Computed values

crystal, symmetry, functional, remark, energy relative to the composition-weighted average of Ba₄PI₅ and Ba₄PBr₅ in their C2/m forms [meV/atom]
Ba₄PIBr₄, No. 8, r2SCAN, doubtful: the cell and its end members may not have kept one structure, 5.222